M-YTaO4 (C2/c) was studied in DFT (r2SCAN), where its highest zone-centre vibration of the computed cell equals 820.5 cm⁻¹.

Within Stillinger-Weber (force field), Zn4SeS3 (P-43m) is found to have a highest zone-centre vibration of the computed cell of 452.6 cm⁻¹ and an energy of mixing from ZnS and ZnSe in the F-43m structure of 11.78 meV/atom.